Computed values

Formula; System; Functional; min. optical phonon freq. at Γ (imag. as negative) [1/cm]
hcp Cd; P = 3 GPa; HSE06; 42.88